Calculated properties

two-step thermal ALD recipe for Rh on Rh(111) (Rh(EtCp)(chd) → (CH$_3$)$_3$CNH$_2$), doses: 10 Pa for 2 s then 100 Pa for 10 s, with 5 s purges, chd: 1,3-cyclohexadiene by a mean-field microkinetic model on RPBE//rev-vdW-DF2 (worse than guessing on published processes) (remark: this model missed its lab check; the model has no sink for the precursor's carbon, so any that stays limits growth; no growth of Rh; that may be false, as this functional puts deposition too far uphill) → net Rh deposition per ALD cycle at 100 °C 0.00 atoms/nm², net Rh deposition per ALD cycle at 200 °C 0.00 atoms/nm², net Rh deposition per ALD cycle at 300 °C 0.00 atoms/nm²